Computed values

Formula; Symmetry; Method; Result
Cd3HgSe2Te2; P3m1; vdW-DF2; computed energy band gap 0.00 eV
Hf2NbTe2; I4/mmm; optB88-vdW; lowest optical phonon frequency at Γ (imaginary shown as negative) 48.75 1/cm